Relaxed structures from a DFT study of Mg on Si's site next to Mg on Si's site in Si3N4 (P63/m)

They can include metastable forms and reference structures, such as a clean host or a free molecule. Learned potentials proposed many of the starting structures, and made any amorphous part.

A periodic cell (Mg2N96Si70, charge -2), relaxed in HSE06:
168
Lattice="0 -13.1593 0 11.3963 -6.5797 0 -3.7988 6.5797 11.6104" pbc="T T T"
N 8.612 -15.308 0.718
Si 5.36 -14.692 0.715
Si 10.027 -14.312 0.716
N 5.122 -12.997 0.681
N 1.342 -11.211 0.719
N 8.976 -11.194 0.717
Si -0.222 -10.484 0.723
Si 7.354 -10.524 0.71
N 0.001 -8.778 0.681
N 4.789 -8.739 0.716
Si 1.593 -8.108 0.721
Si 6.194 -7.706 0.719
N 1.42 -6.383 0.716
N 9.044 -6.368 0.736
N 5.182 -4.531 0.69
Si 3.585 -3.907 0.721
N 0.972 -2.156 0.746
N 3.762 -2.198 0.73
Si 2.39 -1.154 0.736
N 7.575 -8.783 0.805
Si 9.158 -8.1 0.786
N 6.452 -11.028 1.987
N 6.269 -6.659 1.994
Si 5.133 -12.017 2.134
N 3.731 -11.009 2.132
Si 6.029 -5.026 2.139
N 0.026 -4.393 2.135
N 10.363 -17.538 2.173
Si 7.81 -15.784 2.182
N 6.218 -15.101 2.17
N 2.342 -13.379 2.184
N 10.039 -13.376 2.153
Si 2.167 -11.657 2.179
Si 9.816 -11.648 2.189
Si 4.008 -9.299 2.187
N 2.406 -8.575 2.159
Si 1.392 -5.433 2.171
Si 8.958 -5.406 2.18
N 2.801 -4.428 2.172
N 7.617 -4.327 2.184
Si 0.185 -2.688 2.206
N 9.969 -8.553 2.274
N 8.615 -15.265 3.629
Si 5.38 -14.656 3.626
Si 10.041 -14.283 3.627
N 5.134 -12.958 3.618
N 1.326 -11.217 3.631
N 9.103 -11.238 3.625
Si -0.231 -10.473 3.629
Mg 7.295 -10.469 3.632
N 4.753 -8.896 3.619
N 0.006 -8.769 3.626
Si 1.61 -8.116 3.624
N 1.429 -6.386 3.622
N 9.022 -6.335 3.641
N 5.203 -4.553 3.61
Si 3.61 -3.911 3.617
N 1.061 -2.224 3.623
N 3.8 -2.196 3.63
Si 2.424 -1.164 3.625
Mg 6.233 -7.642 3.651
Si 9.27 -8.049 3.804
N 7.782 -8.684 4.492
Si -1.551 -5.063 5.047
Si 5.114 -12.046 5.112
Si 2.162 -11.661 5.081
N 3.73 -11.015 5.124
Si 4.013 -9.309 5.05
N 2.418 -8.574 5.088
N -1.352 -6.792 5.102
Si 1.413 -5.446 5.077
Si 8.943 -5.375 5.084
Si 6.004 -4.966 5.106
N 0.056 -4.396 5.119
N 2.812 -4.424 5.073
N 7.606 -4.305 5.084
Si 0.321 -2.705 5.107
Si 7.816 -2.606 5.082
N 6.225 -1.927 5.087
N 2.343 -0.226 5.078
N -1.036 2.206 5.089
N 6.458 -11.108 5.247
N -1.139 -1.828 5.154
N 6.142 -6.591 5.256
N 7.681 -8.749 6.032
N 8.616 -15.298 6.549
N 1.341 -11.211 6.541
N 9.006 -11.185 6.528
Si 7.383 -10.595 6.475
Si -0.221 -10.481 6.54
N 4.829 -8.765 6.53
Si 1.601 -8.114 6.528
Si -1.361 -7.726 6.544
Si 6.151 -7.65 6.484
N 1.43 -6.39 6.531
N 9.019 -6.34 6.54
Si 3.582 -3.891 6.531
N 3.792 -2.191 6.528
Si -2.087 -1.45 6.512
Si 2.438 -1.144 6.538
N 5.108 -13.004 6.58
N 0.006 -8.776 6.558
N 5.191 -4.477 6.572
N 1.095 -2.226 6.574
Si 5.379 -1.534 6.553
Si 5.183 -12.005 7.978
N 3.803 -10.964 7.997
N 6.601 -10.968 7.989
Si 4.021 -9.253 7.976
N 2.43 -8.56 7.985
N -1.401 -6.785 8
N 6.21 -6.797 7.996
Si 1.387 -5.439 7.976
Si -1.584 -5.064 7.982
Si 6.015 -5.053 7.972
N 0.006 -4.399 7.989
N 2.784 -4.419 7.969
N 7.604 -4.378 7.984
Si 0.232 -2.696 7.988
Si 7.808 -2.661 7.993
N -1.367 -1.967 7.978
N 6.229 -1.961 8.008
N 2.379 -0.199 7.98
Si -2.419 1.171 7.994
Si 2.209 1.523 7.98
N -1.026 2.19 7.996
N 7.603 -8.772 9.333
Si 7.398 -10.492 9.43
N -0.004 -8.771 9.445
N 4.815 -8.754 9.439
Si 1.591 -8.103 9.431
Si -1.385 -7.733 9.448
Si 6.212 -7.737 9.43
N 1.404 -6.385 9.421
N -2.418 -4.61 9.436
N 5.182 -4.621 9.426
Si 3.597 -3.918 9.412
N 1.011 -2.178 9.432
N 3.797 -2.197 9.431
Si -2.204 -1.513 9.427
Si 2.412 -1.158 9.419
N -2.384 0.207 9.432
N 5.227 0.211 9.443
N 1.374 1.975 9.428
Si -0.208 2.676 9.441
Si 5.385 -1.515 9.457
N -2.792 4.412 9.453
N 2.787 -4.422 10.828
N 2.382 -0.21 10.839
Si 5.186 -12.007 10.893
N 3.804 -10.972 10.892
N 6.574 -10.966 10.876
Si 4.005 -9.256 10.89
N 2.42 -8.557 10.88
N -1.433 -6.787 10.893
N 6.211 -6.789 10.874
Si 1.38 -5.433 10.878
Si -1.59 -5.062 10.893
Si 6.003 -5.063 10.888
N -0.003 -4.39 10.871
N 7.596 -4.388 10.873
Si 0.211 -2.675 10.891
Si 7.785 -2.671 10.903
N -1.387 -1.983 10.868
N 6.198 -1.974 10.924
Si -2.423 1.154 10.887
Si 2.209 1.513 10.882
N -1.024 2.172 10.882

A periodic cell (Mg2N96Si70, charge -3, net moment 1 μB), relaxed in HSE06:
168
Lattice="0 -13.1593 0 11.3963 -6.5797 0 -3.7988 6.5797 11.6104" pbc="T T T"
N 8.612 -15.303 0.721
Si 5.369 -14.69 0.717
Si 10.031 -14.31 0.721
N 5.111 -12.999 0.679
N 1.343 -11.211 0.719
N 8.986 -11.181 0.726
Si -0.219 -10.476 0.725
Si 7.362 -10.508 0.709
N 0.004 -8.773 0.692
N 7.598 -8.771 0.741
N 4.799 -8.744 0.716
Si 1.594 -8.107 0.716
Si 9.185 -8.089 0.741
Si 6.206 -7.704 0.708
N 1.428 -6.382 0.713
N 9.031 -6.358 0.734
N 5.184 -4.508 0.683
Si 3.584 -3.899 0.716
N 1.039 -2.194 0.705
N 3.778 -2.194 0.729
Si 2.415 -1.149 0.722
N 6.448 -11.04 1.964
N 6.234 -6.64 1.962
Si 5.13 -12.014 2.13
N 3.727 -11.009 2.134
Si 6.028 -5.016 2.131
N 0.041 -4.394 2.13
N 10.364 -17.511 2.17
Si 7.813 -15.778 2.184
N 6.221 -15.092 2.175
N 2.343 -13.384 2.178
N 10.051 -13.379 2.155
Si 2.164 -11.659 2.178
Si 9.829 -11.65 2.194
Si 4.002 -9.295 2.189
N 2.398 -8.575 2.156
N 10.104 -8.485 2.155
Si 1.402 -5.436 2.17
Si 8.968 -5.385 2.176
N 2.81 -4.425 2.173
N 7.616 -4.318 2.181
Si 0.239 -2.691 2.162
N 8.613 -15.259 3.632
Si 5.381 -14.643 3.63
Si 10.042 -14.277 3.635
N 5.156 -12.939 3.629
N 9.108 -11.3 3.632
N 1.321 -11.22 3.629
Mg 7.302 -10.558 3.628
Si -0.232 -10.466 3.634
N 4.7 -8.871 3.629
N 0.005 -8.763 3.634
N 7.797 -8.683 3.621
Si 1.609 -8.114 3.627
Si 9.314 -8.015 3.627
Mg 6.171 -7.619 3.624
N 1.433 -6.383 3.624
N 9.118 -6.288 3.632
N 5.209 -4.584 3.625
Si 3.623 -3.918 3.622
N 1.042 -2.216 3.625
N 3.803 -2.196 3.625
Si 2.416 -1.171 3.624
Si 5.129 -12.014 5.129
Si 2.163 -11.66 5.079
N 3.725 -11.009 5.128
Si 4.001 -9.296 5.069
N 2.397 -8.576 5.098
N -1.346 -6.799 5.116
Si 1.402 -5.436 5.078
Si 8.969 -5.385 5.087
Si -1.566 -5.07 5.069
Si 6.029 -5.017 5.118
N 0.042 -4.394 5.121
N 2.812 -4.426 5.071
N 7.617 -4.317 5.079
Si 0.239 -2.692 5.088
Si 7.813 -2.618 5.079
N -1.293 -1.906 5.099
N 6.222 -1.931 5.086
N 2.343 -0.225 5.069
N -1.033 2.229 5.1
N 6.447 -11.04 5.29
N 6.236 -6.641 5.287
N 8.612 -15.301 6.544
N 1.339 -11.212 6.539
N 8.984 -11.183 6.537
Si -0.22 -10.475 6.546
Si 7.36 -10.509 6.546
N 7.598 -8.772 6.507
N 4.798 -8.745 6.541
Si 1.594 -8.106 6.537
Si 9.185 -8.091 6.513
Si 6.206 -7.705 6.542
N 1.426 -6.383 6.533
N 9.034 -6.358 6.531
Si 3.588 -3.901 6.526
N 1.039 -2.196 6.543
N 3.779 -2.195 6.521
Si 5.369 -1.53 6.545
Si 2.414 -1.152 6.524
N 5.111 -12.999 6.58
N 0.003 -8.772 6.579
Si -1.366 -7.728 6.551
N 5.19 -4.506 6.566
Si 5.177 -12.009 7.991
N 3.795 -10.966 8.002
N 6.586 -11.002 8.037
Si 4.015 -9.25 7.981
N 2.421 -8.559 7.994
N -1.403 -6.777 8
N 6.177 -6.784 8.032
Si 1.379 -5.43 7.977
Si -1.596 -5.052 7.981
Si 6.009 -5.063 7.983
N 0.001 -4.391 7.991
N 2.782 -4.416 7.965
N 7.603 -4.386 7.98
Si 0.208 -2.68 7.979
Si 7.805 -2.671 7.981
N -1.373 -1.966 7.973
N 6.225 -1.965 7.993
N 2.37 -0.203 7.966
Si -2.42 1.153 7.98
Si 2.206 1.521 7.976
N -1.031 2.188 7.996
N 4.812 -8.755 9.446
N 7.595 -8.772 9.432
Si 1.588 -8.099 9.435
Si -1.384 -7.728 9.441
N 1.401 -6.38 9.421
N -2.421 -4.602 9.444
N 5.183 -4.599 9.434
Si 3.594 -3.913 9.41
N 1.014 -2.181 9.423
N 3.795 -2.194 9.415
Si -2.21 -1.526 9.423
Si 5.384 -1.517 9.441
Si 2.409 -1.157 9.408
N -2.384 0.201 9.429
N 1.369 1.976 9.423
Si -0.212 2.676 9.438
N -2.784 4.409 9.432
Si 7.386 -10.488 9.453
N -0.006 -8.77 9.452
Si 6.212 -7.733 9.451
N 5.201 0.202 9.45
N 2.791 -4.423 10.827
N 2.373 -0.206 10.826
Si 5.176 -12.006 10.894
N 3.797 -10.968 10.89
N 6.568 -10.974 10.895
Si 4.006 -9.254 10.891
N 2.425 -8.548 10.882
N -1.427 -6.78 10.885
N 6.199 -6.779 10.891
Si 1.382 -5.429 10.88
Si -1.588 -5.054 10.89
Si 6.002 -5.055 10.894
N 0.001 -4.386 10.873
N 7.6 -4.389 10.866
Si 0.218 -2.671 10.888
Si 7.805 -2.676 10.881
N -1.376 -1.979 10.869
N 6.225 -1.963 10.89
Si -2.422 1.149 10.88
Si 2.204 1.515 10.878
N -1.022 2.169 10.88

A periodic cell (Mg2N96Si70, charge -2), relaxed in DD-r2SCAN (24.8% exact exchange):
168
Lattice="0 -13.1054 0 11.3496 -6.5527 0 -3.7832 6.5527 11.5686" pbc="T T T"
N 8.578 -15.246 0.714
Si 5.341 -14.628 0.712
Si 9.988 -14.255 0.712
N 5.105 -12.941 0.678
N 1.342 -11.166 0.715
N 8.945 -11.149 0.712
Si 7.331 -10.48 0.708
Si -0.214 -10.441 0.719
N 0.004 -8.741 0.678
N 4.771 -8.705 0.712
Si 1.589 -8.072 0.717
Si 6.17 -7.676 0.716
N 1.417 -6.354 0.713
N 9.009 -6.339 0.733
N 5.166 -4.514 0.687
Si 3.577 -3.89 0.718
N 3.751 -2.188 0.726
N 0.97 -2.149 0.742
Si 2.382 -1.151 0.732
N 7.548 -8.746 0.8
Si 9.124 -8.064 0.782
N 6.432 -10.984 1.979
N 6.243 -6.634 1.986
N 10.001 -13.324 2.144
Si 5.118 -11.965 2.127
N 3.719 -10.963 2.124
Si 6.008 -5.008 2.132
N 0.029 -4.375 2.127
N 10.326 -17.464 2.164
Si 7.779 -15.719 2.173
N 6.194 -15.038 2.162
N 2.337 -13.326 2.175
Si 2.163 -11.611 2.17
Si 9.78 -11.603 2.179
Si 3.992 -9.259 2.178
N 2.397 -8.538 2.151
Si 1.391 -5.408 2.162
Si 8.927 -5.38 2.171
N 2.794 -4.407 2.163
N 7.589 -4.31 2.175
Si 0.186 -2.677 2.197
N 9.93 -8.516 2.264
N 8.581 -15.205 3.615
Si 5.36 -14.593 3.612
Si 10.001 -14.226 3.613
N 5.116 -12.902 3.604
N 1.327 -11.171 3.617
N 9.072 -11.194 3.611
Si -0.223 -10.43 3.615
Mg 7.271 -10.428 3.619
N 4.733 -8.861 3.606
N 0.009 -8.732 3.612
Si 1.606 -8.08 3.61
Mg 6.207 -7.614 3.637
N 1.426 -6.357 3.609
N 8.989 -6.305 3.627
N 5.187 -4.534 3.597
Si 3.601 -3.894 3.603
N 1.057 -2.216 3.609
N 3.787 -2.186 3.616
Si 2.415 -1.161 3.611
Si 9.236 -8.012 3.788
N 7.754 -8.649 4.468
Si 3.997 -9.269 5.031
Si -1.541 -5.044 5.028
Si 5.098 -11.994 5.092
Si 2.158 -11.616 5.062
N 3.718 -10.969 5.104
N 2.409 -8.537 5.069
N -1.343 -6.766 5.083
Si 1.412 -5.421 5.058
Si 8.912 -5.349 5.064
Si 5.983 -4.948 5.086
N 0.059 -4.377 5.099
N 2.806 -4.404 5.054
N 7.578 -4.288 5.065
Si 0.319 -2.692 5.088
Si 7.784 -2.594 5.062
N 6.2 -1.918 5.068
N -1.135 -1.819 5.134
N 2.337 -0.227 5.059
N -1.026 2.198 5.07
N 6.437 -11.062 5.228
N 6.118 -6.567 5.236
N 7.652 -8.712 6.018
N 8.582 -15.236 6.524
N 1.342 -11.165 6.517
N 8.975 -11.138 6.504
Si 7.359 -10.551 6.451
Si -0.214 -10.437 6.515
N 0.009 -8.739 6.533
N 4.811 -8.731 6.506
Si 1.597 -8.077 6.504
Si -1.354 -7.696 6.519
Si 6.126 -7.621 6.459
N 1.427 -6.361 6.507
N 8.984 -6.311 6.516
N 5.176 -4.461 6.548
Si 3.575 -3.875 6.507
N 1.09 -2.217 6.55
N 3.78 -2.181 6.504
Si 5.359 -1.524 6.528
Si -2.076 -1.441 6.487
Si 2.429 -1.142 6.514
N 5.092 -12.947 6.555
Si 5.166 -11.953 7.949
Si 4.004 -9.215 7.947
Si 1.387 -5.414 7.946
Si 5.994 -5.034 7.942
N 2.778 -4.398 7.94
N -1.361 -1.957 7.947
N 3.79 -10.919 7.967
N 6.579 -10.921 7.959
N 2.421 -8.523 7.955
N -1.392 -6.759 7.97
N 6.187 -6.771 7.965
Si -1.573 -5.045 7.953
N 0.01 -4.38 7.96
N 7.577 -4.359 7.955
Si 0.232 -2.683 7.958
Si 7.777 -2.649 7.963
N 6.205 -1.952 7.978
N 2.373 -0.201 7.95
Si -2.404 1.169 7.964
Si 2.204 1.514 7.951
N -1.016 2.183 7.966
N 7.576 -8.735 9.3
Si 7.374 -10.449 9.395
N 0 -8.734 9.41
N 4.797 -8.719 9.404
Si 1.587 -8.067 9.396
Si -1.377 -7.702 9.413
Si 6.189 -7.706 9.395
N 1.402 -6.355 9.386
N -2.402 -4.591 9.401
N 5.166 -4.602 9.392
Si 3.588 -3.902 9.378
N 1.008 -2.17 9.398
N 3.785 -2.187 9.397
Si -2.193 -1.503 9.392
Si 5.365 -1.506 9.422
Si 2.404 -1.155 9.385
N -2.371 0.209 9.397
N 5.208 0.213 9.408
N 1.373 1.967 9.393
Si -0.201 2.665 9.406
N -2.779 4.394 9.418
N 6.553 -10.92 10.836
Si 3.989 -9.217 10.849
N 2.411 -8.52 10.84
N 6.189 -6.764 10.833
Si 1.379 -5.408 10.838
Si 5.983 -5.045 10.847
N 0 -4.371 10.831
N 2.781 -4.402 10.789
N 7.569 -4.369 10.833
N -1.38 -1.973 10.828
N 2.376 -0.211 10.8
Si -2.408 1.152 10.847
Si 2.204 1.505 10.842
N -1.015 2.165 10.842
Si 5.169 -11.955 10.853
N 3.792 -10.926 10.851
N -1.423 -6.761 10.853
Si -1.579 -5.043 10.853
Si 0.21 -2.663 10.851
Si 7.754 -2.659 10.862
N 6.174 -1.965 10.884

A periodic cell (Mg2N96Si70, charge -3, net moment 1 μB), relaxed in DD-r2SCAN (24.8% exact exchange):
168
Lattice="0 -13.1054 0 11.3496 -6.5527 0 -3.7832 6.5527 11.5686" pbc="T T T"
N 8.579 -15.243 0.718
Si 5.35 -14.627 0.714
Si 9.992 -14.254 0.719
N 5.095 -12.943 0.677
N 1.344 -11.166 0.716
N 8.955 -11.137 0.723
Si 7.339 -10.466 0.707
Si -0.212 -10.435 0.722
N 0.008 -8.738 0.691
N 4.781 -8.712 0.713
N 7.572 -8.736 0.736
Si 1.591 -8.072 0.713
Si 9.15 -8.054 0.738
Si 6.183 -7.677 0.706
N 1.426 -6.354 0.711
N 8.997 -6.33 0.731
N 5.169 -4.493 0.681
Si 3.577 -3.885 0.714
N 1.036 -2.186 0.702
N 3.767 -2.186 0.727
Si 2.406 -1.148 0.719
N 6.428 -10.994 1.957
N 6.211 -6.617 1.955
N 10.013 -13.327 2.147
Si 5.115 -11.963 2.124
N 3.716 -10.964 2.126
N 2.39 -8.539 2.148
N 10.063 -8.451 2.147
Si 6.008 -5 2.124
N 0.045 -4.377 2.123
N 10.328 -17.439 2.162
Si 7.782 -15.714 2.176
N 6.197 -15.03 2.167
N 2.338 -13.332 2.17
Si 2.161 -11.614 2.17
Si 9.793 -11.605 2.185
Si 3.986 -9.257 2.18
Si 1.402 -5.413 2.162
Si 8.938 -5.362 2.168
N 2.804 -4.406 2.165
N 7.589 -4.302 2.173
Si 0.239 -2.681 2.155
N 8.58 -15.2 3.619
Si 5.362 -14.582 3.617
Si 10.003 -14.221 3.621
N 5.138 -12.885 3.616
N 9.078 -11.253 3.618
N 1.323 -11.175 3.616
Mg 7.278 -10.519 3.615
Si -0.224 -10.424 3.621
N 4.68 -8.838 3.616
N 0.009 -8.728 3.62
N 7.767 -8.649 3.61
Si 1.606 -8.079 3.614
Si 9.28 -7.981 3.614
Mg 6.144 -7.591 3.611
N 1.431 -6.355 3.611
N 9.084 -6.261 3.619
N 5.194 -4.566 3.612
Si 3.614 -3.903 3.609
N 1.039 -2.208 3.612
N 3.791 -2.188 3.612
Si 2.408 -1.169 3.611
Si 5.114 -11.964 5.109
Si 2.16 -11.615 5.061
N 3.715 -10.965 5.109
Si 3.985 -9.258 5.051
N 2.389 -8.54 5.08
N -1.337 -6.774 5.097
Si 1.402 -5.412 5.06
Si 8.939 -5.362 5.068
Si -1.556 -5.052 5.051
Si 6.01 -5.001 5.099
N 0.045 -4.377 5.102
N 2.806 -4.407 5.053
N 7.59 -4.302 5.06
Si 0.239 -2.681 5.069
Si 7.783 -2.608 5.06
N -1.287 -1.899 5.08
N 6.198 -1.924 5.067
N 2.338 -0.227 5.051
N -1.021 2.22 5.081
N 6.428 -10.996 5.272
N 6.212 -6.618 5.268
N 8.579 -15.241 6.52
N 1.34 -11.167 6.515
N 8.953 -11.139 6.514
Si 7.337 -10.466 6.522
Si -0.213 -10.433 6.522
N 4.781 -8.712 6.518
N 7.571 -8.737 6.485
Si 1.59 -8.071 6.514
Si 9.15 -8.056 6.491
Si -1.358 -7.699 6.527
Si 6.184 -7.677 6.518
N 1.423 -6.355 6.509
N 9 -6.33 6.507
N 5.175 -4.491 6.542
Si 3.581 -3.887 6.502
N 1.036 -2.189 6.519
N 3.768 -2.187 6.497
Si 5.35 -1.521 6.521
Si 2.406 -1.151 6.501
N 5.095 -12.943 6.556
N 0.006 -8.736 6.554
Si 1.379 -5.406 7.948
N 2.777 -4.397 7.937
N -1.365 -1.958 7.945
N 2.365 -0.206 7.938
Si 2.202 1.511 7.948
Si 5.162 -11.959 7.962
N 6.565 -10.957 8.008
N 3.783 -10.922 7.973
Si 4 -9.213 7.952
N 2.413 -8.524 7.965
N -1.394 -6.753 7.971
N 6.156 -6.76 8.002
Si -1.584 -5.035 7.952
Si 5.989 -5.045 7.954
N 0.005 -4.374 7.962
N 7.576 -4.369 7.951
Si 0.209 -2.669 7.95
Si 7.774 -2.66 7.952
N 6.201 -1.957 7.964
Si -2.404 1.15 7.952
N -1.02 2.179 7.966
Si 7.362 -10.446 9.418
N -0.001 -8.735 9.418
N 4.795 -8.722 9.412
N 7.568 -8.737 9.399
Si 1.585 -8.064 9.402
Si -1.376 -7.699 9.407
Si 6.189 -7.704 9.416
N 1.399 -6.352 9.387
N -2.405 -4.586 9.409
N 5.168 -4.582 9.4
Si 3.586 -3.899 9.376
N 1.012 -2.175 9.389
N 3.784 -2.186 9.381
Si -2.198 -1.518 9.39
Si 5.365 -1.509 9.407
Si 2.402 -1.155 9.375
N -2.371 0.201 9.395
N 5.183 0.203 9.416
N 1.37 1.966 9.389
Si -0.204 2.663 9.404
N -2.77 4.388 9.398
N 2.416 -8.513 10.843
N -1.417 -6.756 10.846
Si 1.382 -5.405 10.84
N 0.004 -4.369 10.834
N 2.786 -4.404 10.788
N 7.573 -4.372 10.827
Si 0.218 -2.661 10.849
Si 7.774 -2.666 10.842
N -1.369 -1.971 10.83
N 6.202 -1.955 10.85
N 2.367 -0.209 10.787
Si -2.406 1.146 10.84
Si 2.2 1.506 10.839
N -1.012 2.161 10.841
Si 5.161 -11.955 10.855
N 3.786 -10.924 10.851
N 6.547 -10.929 10.855
Si 3.99 -9.216 10.852
N 6.178 -6.755 10.851
Si -1.576 -5.037 10.851
Si 5.983 -5.038 10.854

A periodic cell (Mg2N96Si70, charge -3, net moment 1 μB), relaxed in r2SCAN:
168
Lattice="0 -13.173 0 11.4081 -6.5865 0 -3.8027 6.5865 11.6245" pbc="T T T"
N 8.622 -15.321 0.721
Si 5.377 -14.702 0.718
Si 10.043 -14.328 0.722
N 5.122 -13.01 0.68
N 1.35 -11.224 0.72
N 9.001 -11.195 0.727
Si -0.212 -10.488 0.726
Si 7.377 -10.522 0.712
N 0.008 -8.783 0.693
N 4.806 -8.756 0.717
N 7.61 -8.781 0.743
Si 1.599 -8.114 0.716
Si 9.199 -8.095 0.743
Si 6.214 -7.715 0.71
N 1.434 -6.387 0.714
N 9.044 -6.363 0.735
N 5.196 -4.516 0.683
Si 3.596 -3.905 0.717
N 1.042 -2.197 0.706
N 3.786 -2.197 0.73
Si 2.419 -1.154 0.723
N 6.462 -11.051 1.968
N 6.241 -6.651 1.966
Si 5.142 -12.024 2.134
N 3.735 -11.02 2.137
Si 6.039 -5.026 2.135
N 0.045 -4.4 2.134
N 10.382 -17.529 2.173
Si 7.822 -15.795 2.187
N 6.23 -15.107 2.178
N 2.35 -13.4 2.181
N 10.065 -13.396 2.157
Si 2.173 -11.674 2.181
Si 9.844 -11.666 2.197
Si 4.006 -9.304 2.192
N 2.403 -8.583 2.159
N 10.117 -8.493 2.158
Si 1.409 -5.44 2.172
Si 8.984 -5.39 2.18
N 2.819 -4.429 2.175
N 7.628 -4.324 2.183
Si 0.24 -2.695 2.166
N 8.624 -15.277 3.636
Si 5.39 -14.657 3.635
Si 10.054 -14.295 3.639
N 5.166 -12.952 3.634
N 9.123 -11.314 3.636
N 1.329 -11.233 3.633
Mg 7.318 -10.569 3.632
Si -0.225 -10.478 3.638
N 4.705 -8.881 3.633
N 0.009 -8.773 3.638
N 7.806 -8.694 3.627
Si 1.613 -8.121 3.631
Si 9.322 -8.024 3.632
Mg 6.18 -7.632 3.629
N 1.439 -6.388 3.628
N 9.131 -6.293 3.636
N 5.22 -4.59 3.629
Si 3.633 -3.923 3.627
N 1.045 -2.22 3.629
N 3.811 -2.199 3.63
Si 2.421 -1.175 3.629
Si 5.141 -12.025 5.134
Si 2.171 -11.675 5.085
N 3.734 -11.021 5.133
Si 4.005 -9.305 5.074
N 2.402 -8.584 5.104
N -1.344 -6.809 5.122
Si 1.41 -5.44 5.084
Si 8.985 -5.39 5.092
Si -1.564 -5.079 5.075
Si 6.04 -5.027 5.124
N 0.046 -4.4 5.126
N 2.821 -4.431 5.077
N 7.629 -4.324 5.085
Si 0.24 -2.695 5.093
Si 7.822 -2.621 5.085
N -1.292 -1.907 5.104
N 6.23 -1.933 5.092
N 2.35 -0.228 5.076
N -1.027 2.231 5.105
N 6.461 -11.052 5.295
N 6.243 -6.652 5.292
N 1.347 -11.225 6.546
N 8.999 -11.197 6.545
N 4.805 -8.756 6.549
N 7.61 -8.782 6.513
Si 1.598 -8.113 6.545
Si 9.198 -8.097 6.52
Si 6.214 -7.715 6.548
N 1.431 -6.388 6.541
N 9.047 -6.363 6.538
Si 3.599 -3.907 6.534
N 3.787 -2.198 6.529
Si 2.418 -1.157 6.532
N 8.623 -15.319 6.552
N 5.121 -13.01 6.588
Si -0.214 -10.487 6.554
Si 7.375 -10.522 6.552
N 0.007 -8.781 6.585
Si -1.365 -7.739 6.559
N 5.202 -4.514 6.574
N 1.041 -2.2 6.551
Si 5.378 -1.529 6.553
Si 5.188 -12.021 8.001
N 3.803 -10.979 8.011
N 6.599 -11.013 8.046
Si 4.02 -9.261 7.99
N 2.426 -8.568 8.003
N -1.401 -6.788 8.01
N 6.187 -6.794 8.041
Si 1.386 -5.434 7.986
Si -1.593 -5.061 7.99
Si 6.019 -5.071 7.993
N 0.005 -4.397 8
N 2.791 -4.42 7.976
N 7.614 -4.391 7.99
Si 0.21 -2.683 7.989
Si 7.814 -2.674 7.991
N -1.372 -1.968 7.982
N 6.234 -1.967 8.003
N 2.377 -0.207 7.976
Si -2.416 1.155 7.99
Si 2.213 1.518 7.986
N -1.026 2.19 8.005
N 7.607 -8.783 9.442
Si 1.593 -8.105 9.447
N 1.407 -6.385 9.432
N 5.194 -4.606 9.446
Si 3.604 -3.919 9.422
N 1.017 -2.185 9.434
N 3.803 -2.197 9.429
Si -2.209 -1.525 9.434
Si 2.414 -1.161 9.42
N -2.383 0.202 9.44
N 1.376 1.976 9.434
Si -0.206 2.677 9.449
N -2.784 4.412 9.443
Si 7.4 -10.501 9.463
N -0.002 -8.78 9.463
N 4.819 -8.766 9.457
Si -1.383 -7.739 9.453
Si 6.221 -7.744 9.461
N -2.418 -4.61 9.455
Si 5.393 -1.517 9.453
N 5.21 0.204 9.462
N 2.8 -4.427 10.841
N 2.379 -0.209 10.84
Si 5.187 -12.017 10.908
N 3.805 -10.98 10.903
N 6.581 -10.986 10.908
Si 4.011 -9.263 10.904
N 2.429 -8.556 10.895
N -1.425 -6.79 10.898
N 6.209 -6.789 10.903
Si 1.389 -5.433 10.892
Si -1.585 -5.063 10.903
Si 6.013 -5.064 10.907
N 0.004 -4.392 10.886
N 7.612 -4.395 10.88
Si 0.219 -2.674 10.901
Si 7.814 -2.679 10.895
N -1.376 -1.981 10.882
N 6.234 -1.964 10.904
Si -2.418 1.151 10.893
Si 2.211 1.514 10.891
N -1.017 2.171 10.893
